A Ti_{Nb}⁰ center in N₅NbTi₄ (R3̄m) (40-atom cell) was studied in PBEsol, where its average outward movement of the atoms coordinating the defect site equals -0.052 Å and its largest atomic shift in the host crystal equals 0.054 Å.